DFT results

Compound, Space group, Case, Method, Result
Si, Fd-3m, "ordered alloy with As substituting for 1 of 16 Si atoms, Si15As (F-43m), uncharged cell", RPBE, mean lattice constant a (of the host's cell) 5.506 Å
GaN, P63mc, "ordered alloy with Al substituting for 1 of 6 Ga atoms, wurtzite-type, modeled with an uncharged Ga5AlN6 cell in space group P31m", r2SCAN, mean lattice constant a (of the host's cell) 3.172 Å; mean lattice constant c (of the host's cell) 5.160 Å; volume change per Al atom (from the pure host) -2.1 Å³